First-principles data

We ran GGA-PBEsol on Ru8Si3Ge9 in P1 (remark: doubtful: the cells may differ in a second way, such as a distortion that only some of them made, so their differences needn't come from the stated change) and found that its conduction-band effective mass is 1.67 m0.
We ran GGA-PBEsol on Mg2Hg2SeTe3 in Pm and found that its conduction-band effective mass is 0.08 m0.
When the tantalum vanadium nitride Ta3V3N10 in Amm2 is calculated with rMS-RPBEl (remark: doubtful), the conduction-band effective mass is 0.60 m0.
We ran TPSS on a two-dimensional structure of SnTeS4 in Pmn21 (2 layers thick) and found that its conduction-band effective mass is 0.44 m0.